Simulation summary

Calculations on the aqueous cleavage of the Si-N bond of Si(OH)F2-NHSiH3 (a cluster model of silicon nitride) by HO2⁻ (keeping its O-O bond) (3 further explicit waters, etchant at 1 mol/L, associative path) with LC-ωPBE-D3(BJ)/SMD//B3LYP-D4 (remark: this method missed its lab check; the change with temperature is unreliable; a deeper minimum may come first, from which it would be higher; ωB97M-V's Si-N barriers are far below those from measured etch rates) yield a log10(k_Eyring/s⁻¹) per bond at 80 °C with 1 mol/L etchant of 6.1.
With ωB97M-V//ωB97X-D3(BJ), we obtain for the gas-phase protolysis MoO2I2 + HN(CH3)2 → MoO2(N(CH3)2)I + HI an Eckart tunneling coefficient of the highest-lying transition state at 100 °C of 1.3, an Eckart tunneling coefficient of the highest-lying transition state at 200 °C of 1.2, an Eckart tunneling coefficient of the highest-lying transition state at 300 °C of 1.1 and an Eckart tunneling coefficient of the highest-lying transition state at 400 °C of 1.1.
Calculations on a complex of carbon replacing oxygen and an interstitial lithium atom in low quartz (silica) (total spin moment of 1 μB in the +2 charge state and 2 μB in the +1 charge state, with a metastable structure in the +1 charge state) with HISS (remark: one charge is never the lowest (negative U); the pair isn't bound at some charges; one vibration describes it poorly; from an extrapolated curve; such values missed their lab check) yield a mean number of phonons emitted (Huang–Rhys factor) on relaxing in charge state +1 from the charge +2 geometry of 170.
With HSE06 on r2SCAN geometries, we obtain for boron on the gallium sublattice at the As-core 90° Shockley partial dislocation in gallium arsenide (F-43m) (Burgers vector 1/6⟨112⟩, line along ⟨110⟩, glide plane (111), core structure: glide set, with the double-period reconstruction, one defect per 16.0 Å of line) (remark: the same calculation in r2SCAN missed its lab check in Si) an E_b to the dislocation (E_b > 0 attractive), E_F − E_VBM = 0.25 eV of 0.43 eV and an E_b to the dislocation (E_b > 0 attractive), E_F − E_VBM = 1.11 eV of 0.93 eV.
With CCSD(T)//ωB97X-D3(BJ), we obtain for the gas-phase silylation IrCl(CO)3 + SiH2Cl2 → Ir(SiHCl2)(CO)3 + HCl (remark: not checked against measurements; its basis overbinds saddles with such heavy atoms, so the barrier is probably too low) a TS enthalpy at 298 K relative to separated reactants (singlet pathway, step 1 of 2) of 17.4 kJ/mol.
With optB86b-vdW on r2SCAN geometries, we obtain for vacancy-assisted tungsten migration in dinickel silicide (Pnma) (at a Ni lattice site with a paired Ni vacancy, cell axes ordered b < a < c) (remark: the same calculation in r2SCAN missed its lab check) an extrinsic diffusion activation energy (fixed vacancy concentration) of 1.62 eV.
Calculations on initially bare bixbyite Y2O3(111) after replacing 4.6 O per nm² with S (surface unit cell of 1.94 nm²) with r2SCAN+rVV10 (remark: a rebuilt layer, which a real surface needn't reach) yield a change in the vacuum level from the unmodified surface, with potentials aligned deep in the slab of 1.90 eV.
Calculations on the decomposition of CH3CH* into CH3C* and H* over Si/Ti-terminated TiSi2(131) in the C54 phase (lattice constants ordered a < b < c) with rev-vdW-DF2 (remark: this method missed its lab check) yield a forward activation barrier from the adsorbed reactant of 0.79 eV.
With rev-vdW-DF2, we obtain for the dissociation of adsorbed Al(CH3CH(CH2)CH3)2F into adsorbed Al(CH3CH(CH2)CH3)2 and F on Al-terminated Ni2Al3(10-11) (remark: this method puts whole depositions too far uphill) a reaction energy for separately adsorbed reactants and products of 0.16 eV.
With DD-PBE0 on HSE06 geometries, we obtain for a complex of carbon replacing oxygen and silicon replacing hafnium in monoclinic hafnium oxide (charge -1, spin 1/2, on the O site with 4 Hf at a mean 2.20 Å, about C1 symmetry, nucleus: O with 1 Si at 1.66 Å and 2 Hf at 2.06 to 2.14 Å, 2.74 Å from the atom with the most spin) (remark: this charge is never the stable one) a ¹⁷O isotropic hyperfine coupling constant of -6.43 MHz, an anisotropic part b of the ¹⁷O hyperfine interaction (A∥ = a_iso + 2b) of -2.30 MHz, a nuclear quadrupole coupling constant of ¹⁷O of -2.23 MHz and a net unpaired spin inside the atomic Voronoi polyhedron of 0.014 electrons.
With r2SCAN+rVV10, we obtain for the band of the symmetric Si-Cl stretch of Cl bonded to Si (mixed with the Ge-Si stretch of Si bonded to three Cl and Ge; one mode per cell) at the reacting site after the step SiHCl3(g) → SiCl3* + H* (at the two atoms of one dimer (bare Ge and bare Ge)) on adsorbate-free Si(001)-(2x1) (2.4 nm² supercell) (remark: the product may have lower forms) an average length of the stretching bonds of 2.051 angstrom, a Cartesian IFC between the bonded atoms in the bond direction of 14.1 eV/Å² and a fraction of the band's vibrational character from the assigned motion of 60 %.
Calculations on HF attack on an Y(OH)F(H2O)-OY(OH)2(H2O) cluster representing Y2O3 with Y–O bond rupture in aqueous medium (extra explicit waters: 3, etchant: 1 M, path: new group binds to the metal first) with r2SCAN-D4/SMD//B3LYP-D4 (remark: this method missed its lab check; the metal has fewer neighbors than in many solids, so may react far more easily than its film; the metal may hold too few waters; ωB97M-V's barriers on metals are below measured ones; forms with a further bridge, which can be much lower, were left out) yield a maximum Gibbs energy rise from the reactants or any minimum to a later transition state at 25 °C of 29.3 kJ/mol and a log10(k_Eyring/s⁻¹) per bond at 25 °C with 1 mol/L etchant of 7.7.
With DD-RSH-CAM, we obtain for niobium replacing zinc in MgZn7Se8 (F-43m) (chemically ordered alloy, 4b site, 4 Se neighbors, mean bond length 2.47 Å) a zero-phonon line for hole capture in charge state 0 of 2.53 eV, a reorganization energy for hole capture by the q = 0 defect of 0.39 eV, a ⟨ħω⟩ (h⁺ capture, initial q = 0) of 22 meV, a lower-bound Huang-Rhys factor for capture of a hole by the defect with charge 0 of 17.7, a classical hole capture barrier (q = 0) of 2.96 eV and a free-to-bound emission peak (radiative hole capture, initial q = 0) of 2.14 eV.
With PBEsol on HSE06 geometries, we obtain for technetium replacing silicon in β-silicon nitride (charge +1, spin 1, about Cs symmetry, nucleus: Si with 4 N at 1.72 to 1.73 Å, 3.0 Å from the atom with the most spin, mean of 2 alike) (remark: the isotropic part lacks core polarization) a Si-29 contact hyperfine constant of -9.30 MHz and a silicon-29 dipolar hyperfine coupling constant (A∥ − A_iso)/2 of -1.18 MHz.
Calculations on a complex of a carbon-on-silicon antisite and an interstitial hydrogen atom in β-silicon carbide (3C polytype, charge 0, spin 1/2, about C3v symmetry, nucleus: Si with 4 C at 1.88 to 1.90 Å, 2.63 Å from the atom with the most spin, mean of 3 alike) with PBEsol on HSE06 geometries yield a net unpaired spin inside the atomic Voronoi polyhedron of 0.026 electrons.
Calculations on the reaction 1/2 F2(g) → F(surface) on initially bare Nb(110), after adsorbing 3.3 F per nm² (0.92 nm² cell) with RPBE//r2SCAN+rVV10 (remark: r2SCAN+rVV10 missed its lab check) yield a coverage-averaged reaction energy, 0 → this coverage of -4.40 eV and an average reaction energy from 1.1 per nm² to this coverage of -4.44 eV.
Calculations on an interstitial H2 molecule in a-InGaZnO of composition In:Ga:Zn = 4:1:1 with HSE06 (relaxed in HSE06) (remark: a learned potential made the glass; not checked against measurements) yield a σ(min. single-hop E_a) over void-adjacent sites (H2 migration, q = 0) of 0.68 eV.
With HSE06 hybrid DFT, we obtain for silver replacing aluminum in aluminum nitride (charge -1, spin 1/2, about C3v symmetry, nucleus: Al with 4 N at 1.84 to 1.91 Å, 4.97 Å from the atom with the most spin, mean of 3 alike) (remark: the isotropic part lacks core polarization) an isotropic hyperfine parameter a for ²⁷Al of 1.86 MHz and a ²⁷Al dipolar hyperfine coupling b (A_∥ = a_iso + 2b) of 0.82 MHz.
Calculations on aluminum on the silicon site near the interface of SiO2 on polar-face Al0.25Ga0.75N (1.9 Å into the amorphous SiO2 from interface 2, the N face, (000-1), of Al0.25Ga0.75N against SiO2, at a site bonded to 1 N + 3 O, Fermi level at the VBM of Al0.25Ga0.75N, against fcc Al and Si) with r2SCAN meta-GGA (remark: one site in one model; not checked against measurements) yield a formation energy (q = 0) of 1.14 eV and a formation energy (q = -1) of 1.95 eV.
Calculations on the reaction of SiF3-SiH3 with H2O2/HCl in water (Si-Si bond oxidation, silicon cluster model) (3 additional explicit water molecules, 1 M preassociated etchant, stepwise oxidation) with ωB97M-V/SMD//B3LYP-D4 (remark: this method missed its lab check) yield a maximum Gibbs energy rise from the reactants or any minimum to a later transition state at 25 °C of 64.1 kJ/mol and a log10 of the Eyring rate constant per bond (s⁻¹) at 25 °C and 1 M preassociated etchant of 1.6.
Calculations on one Cl atom on free-standing pristine graphene with rev-vdW-DF2 on r2SCAN+rVV10 geometries (remark: r2SCAN+rVV10 missed the one such barrier measured; bonds of the sheet break open; partly strain, at r2SCAN+rVV10's lattice constant) yield an E(TS) − E(sheet) − E(free atom) for passage through the sheet of 11.97 eV and a transition-state energy for crossing the sheet vs. ½ Cl2 of 13.38 eV.
Calculations on Pd in place of one Rh atom 0.8 Å below the Si-terminated MnP-type RhSi(011) surface (axes b < a < c) with rev-vdW-DF2 yield a height of Pd relative to the top atomic plane of the clean surface of -0.63 angstrom, an off-site displacement of Pd of 0.17 angstrom, a minimum Pd–Si interatomic distance of 2.41 angstrom, a minimum Pd–Rh interatomic distance of 2.78 angstrom, a net Bader charge of Pd of -0.58 e and a Δr_max (host atoms) of 0.10 angstrom.
Calculations on a Zn atom (bonded to 4 O at 1.92 to 2.09 Å) in amorphous indium zinc oxide with an atomic In:Zn ratio of 1:5 (no defects, quench #5) with HSE06 on r2SCAN geometries (remark: such values missed their lab check; a learned potential made the glass) yield a ⁶⁷Zn quadrupolar coupling constant C_Q of 26.4 MHz.
With r2SCAN meta-GGA, we obtain for Ge migration by the interstitial mechanism in MoP (P-6m2) (remark: not checked against measurements) a barrier to migration parallel to the (001) plane of 1.39 eV, a 3D migration barrier of 1.45 eV, a transition-state solution energy of Ge, highest saddle, vs. elemental bulk Ge of 7.35 eV, an energy of the true interstitial relative to the lowest-energy configuration, in which it occupies a host site of 0.82 eV and an interstitial migration energy E_m along a path that never takes a substitutional site of 0.63 eV.
Calculations on an O atom (bonded to 4 In; to 3 In without the defect; 3.27 Å from the defect) at an O vacancy (charge 0; the missing O was bonded to 2 In and 1 Ga; nearest metals In at 1.7 Å, Ga at 1.8 Å, In at 2.6 Å, Zn at 3.7 Å and Ga at 3.8 Å) in amorphous In-Ga-Zn oxide (In:Ga:Zn = 10:1:1) with r2SCAN meta-GGA (remark: not checked against measurements; a learned potential made the glass; with the core hole its sign may differ) yield an initial-state ΔBE(O 1s) vs. the O mean in the defect-free film of -0.36 eV and a defect-induced initial-state shift in the O 1s binding energy of the same atom of -0.04 eV.
Calculations on an O atom (bonded to 1 In and 3 Ga; 2.68 Å from the defect) at interstitial H (charge -1; as a hydroxyl; nearest metals Ga at 2.4 Å, Ga at 2.4 Å, Ga at 2.5 Å, Ga at 2.7 Å and In at 2.9 Å) in amorphous indium gallium oxide with an atomic In:Ga ratio of 1:2 with HSE06 on r2SCAN geometries (remark: such values missed their lab check; a learned potential made the glass; metals trap two of the electrons, and in HSE06 such forms are almost never as stable as charge +1; includes a lasting rearrangement of the glass) yield a ¹⁷O quadrupolar coupling constant C_Q of -1.85 MHz.
Calculations on the gas-phase protolysis Ir(acac)(cod) + (CH3)3CNH2 → Ir((CH3)3CNH)(cod) + Hacac (Hacac: acetylacetone (enol), acac: acetylacetonate, cod: 1,5-cyclooctadiene) with ωB97M-V//ωB97X-D3(BJ) (remark: this method missed its lab check on transition metals' reaction enthalpies) yield a Δ_rH(298 K) of 150.7 kJ/mol, a reaction Gibbs energy Δ_rG at 100 °C and 1 bar of 145.5 kJ/mol, a reaction Gibbs energy Δ_rG at 200 °C and 1 bar of 144.2 kJ/mol, a reaction Gibbs energy Δ_rG at 300 °C and 1 bar of 143.0 kJ/mol and a reaction Gibbs energy Δ_rG at 400 °C and 1 bar of 141.8 kJ/mol.
Calculations on SiH3 on Ni/Si-terminated NiSi(111) with 1.3 iPr-amd nm⁻² preadsorbed (1.54 nm² cell, iPr-amd: N,N'-diisopropylacetamidinate) with RPBE//rev-vdW-DF2 (remark: the same calculation in rev-vdW-DF2 missed its lab check on clean surfaces) yield a formation energy relative to SiH4(g) and H2(g) of -0.21 eV.
With r2SCAN ΔSCF on r2SCAN+rVV10 geometries, we obtain for a surface Al atom (bonded to 7 Al, and to N of the adsorbate; 0.3 Å above the adsorbate-free surface's top heavy atom) beside intact adsorbed N2H4 on bare Al(111) surface (adsorbed at an areal density of 0.91/nm²) (remark: its lab check passed, but had no case like this) an Al 2p3/2 core-level binding energy (CLBE, Fermi-level reference, aligned to one measured peak) of 73.04 eV, an Al 2p3/2 BE shift from the substrate signal of 0.39 eV, an Al 2p3/2 CLS in the initial-state approximation, relative to the substrate peak of 0.36 eV and a final-state relaxation term in BE(Al 2p3/2) − BE(substrate Al 2p3/2) of 0.03 eV.
Calculations on a complex of nitrogen replacing oxygen and nitrogen replacing oxygen in HZO (Pc) (polar orthorhombic phase, Hf and Zr in alternate (001) planes, charge -1, spin 1/2, on the O site with 2 Hf and 1 Zr at a mean 2.11 Å and the O site with 2 Hf and 2 Zr at a mean 2.19 Å, about C1 symmetry, nucleus: Zr with 5 O at 2.06 to 2.29 Å and 2 N at 2.09 to 2.21 Å, 2.21 Å from the atom with the most spin) with r2SCAN on HSE06 geometries (remark: this charge is never the stable one; the sign means little, as η is near 1) yield a ⁹¹Zr quadrupole coupling constant C_Q of 22.5 MHz.
With PBE0-D3(BJ)/SMD//B3LYP-D4, we obtain for the aqueous reaction with reactants HF and Ge(GeH3)3(OGeH3) and products GeF(GeH3)2(OGeH3) and GeH4 (1 M undissociated species in pure water, implicit solvent only) (remark: checked against only a few measurements; the continuum hydrates HF too weakly) a ΔG of reaction (25 °C) of -32.4 kJ/mol.
With PBEsol on r2SCAN geometries, we obtain for Mo on Rh's site in RhAl (Pm-3m) (remark: not checked against measurements) a heat of solution of molybdenum (references: bulk Mo and bulk Rh) of 2.16 eV.